First-principles data

Formula & Symmetry & Method & Resistivity times mean free path along worst axis [×10⁻¹⁶ Ω m²] \\
\hline
Pd5AuIn4 & P4/mmm & r2SCAN & 14.6 \\
Pd2Mg5Sr & Immm & r2SCAN & 14.7 \\